* reaction AlCpI* → AlI* + (Cp)* on Al-terminated Ni2Al3(10-11): harmonic transition-state theory on rev-vdW-DF2 (remark: this method missed its lab check on barriers; the barrier may be far too high, as the top wasn't joined to the reactant; no saddle, as the path falls straight to the products) log10 of the rate constant of the forward reaction in s⁻¹ at 200 °C 9.6, log10 of the rate constant of the forward reaction in s⁻¹ at 300 °C 10.2, log10 of the rate constant of the forward reaction in s⁻¹ at 400 °C 10.7, base-10 logarithm of the per-site reverse rate constant in s⁻¹ at 300 °C and unit coverages 5.8
* the reaction Co(CH3N(CH2)CH2CH2N(CH3)CH3)* → Co* + CH3N(CH2)CH2CH2N(CH3)CH3* on Al/Co-terminated CoAl(110) precovered with 4.4 AlCl per nm², 0.91 nm² cell: harmonic transition-state theory on RPBE//rev-vdW-DF2 (remark: a lower path may have been missed; DFT didn't follow the whole path) log10 of the rate constant of the forward reaction in s⁻¹ at 200 °C -1.4, log10 of the rate constant of the forward reaction in s⁻¹ at 300 °C 1.1, log10 of the rate constant of the forward reaction in s⁻¹ at 400 °C 2.8, base-10 logarithm of the per-site reverse rate constant in s⁻¹ at 300 °C and unit coverages 0.2
* the reaction Mo((CH3)3CN)2(N(CH3)2)2* → Mo(CH3C(CH2)(CH3)N)((CH3)3CN)(N(CH3)2)2* + H* on Si-terminated tetragonal MoSi2(112) precovered with 1.8 (CH3)3CN per nm², 1.65 nm² cell: harmonic transition-state theory on optB88-vdW//rev-vdW-DF2 (remark: the same calculation in rev-vdW-DF2 missed its lab check on clean surfaces' barriers; the surface itself rearranges; may be too fast, as any rise to the separated fragments isn't counted) log10 of the rate constant of the forward reaction in s⁻¹ at 200 °C -7.2, log10 of the rate constant of the forward reaction in s⁻¹ at 300 °C -3.6, log10 of the rate constant of the forward reaction in s⁻¹ at 400 °C -1.1, log10(reaction probability per collision from the gas) at 300 °C, site blocking by the layer ignored -14.6
* bond-breaking step CH3OH* → CH3O* + H* on iodine-precovered molybdenum (110), 6.2 I nm⁻², slab area 1.12 × 10⁻¹⁴ cm² per cell: harmonic transition-state theory on r2SCAN+rVV10//rev-vdW-DF2 (remark: the same calculation in rev-vdW-DF2 missed its lab check on clean surfaces' barriers) log10 of the rate constant of the forward reaction in s⁻¹ at 200 °C 10.8, log10 of the rate constant of the forward reaction in s⁻¹ at 300 °C 11.3, log10 of the rate constant of the forward reaction in s⁻¹ at 400 °C 11.6, base-10 logarithm of the per-site reverse rate constant in s⁻¹ at 300 °C and unit coverages -1.9
* reaction AlH(Me-amd)* → Al(Me-amd)* + H* on Cu(111), Me-amd: N,N'-dimethylacetamidinate: harmonic transition-state theory on RPBE//rev-vdW-DF2 log10 of the rate constant of the forward reaction in s⁻¹ at 200 °C 13.0, log10 of the rate constant of the forward reaction in s⁻¹ at 300 °C 13.1, log10 of the rate constant of the forward reaction in s⁻¹ at 400 °C 13.1, base-10 logarithm of the per-site reverse rate constant in s⁻¹ at 300 °C and unit coverages 11.1
* decomposition of chemisorbed or physisorbed AlH3 to surface-bound AlH2 and H on Al/Ru-terminated RuAl(110): harmonic transition-state theory on RPBE//rev-vdW-DF2 log10 of the rate constant of the forward reaction in s⁻¹ at 200 °C 12.0, log10 of the rate constant of the forward reaction in s⁻¹ at 300 °C 12.2, log10 of the rate constant of the forward reaction in s⁻¹ at 400 °C 12.3, log10 of the reaction probability per incident gas molecule at 300 °C 0.0
* AlH(CH3)2* → AlH(CH3)* + CH3* step on a mixed Al/Ni-terminated NiAl(110) slab carrying 3.2 co-adsorbed CH2CHCH2 per nm², slab area 0.94 × 10⁻¹⁴ cm² per cell: harmonic transition-state theory on rev-vdW-DF2 (remark: this method missed its lab check on clean surfaces' barriers; the saddle has no imaginary mode on a rigid slab) log10 of the rate constant of the forward reaction in s⁻¹ at 200 °C 8.8, log10 of the rate constant of the forward reaction in s⁻¹ at 300 °C 9.6, log10 of the rate constant of the forward reaction in s⁻¹ at 400 °C 10.1, base-10 logarithm of the per-site reverse rate constant in s⁻¹ at 300 °C and unit coverages 9.6, log10(reaction probability per collision from the gas) at 300 °C, site blocking by the layer ignored 0.0
* CHCC(ads) → CCC(ads) + H(ads) on Al/Cu-terminated η2-CuAl(001) in the b < c < a axis setting: harmonic transition-state theory on optB88-vdW//rev-vdW-DF2 (remark: the same calculation in rev-vdW-DF2 missed its lab check on barriers) log10 of the rate constant of the forward reaction in s⁻¹ at 200 °C -8.7, log10 of the rate constant of the forward reaction in s⁻¹ at 300 °C -4.8, log10 of the rate constant of the forward reaction in s⁻¹ at 400 °C -2.1, base-10 logarithm of the per-site reverse rate constant in s⁻¹ at 300 °C and unit coverages 5.8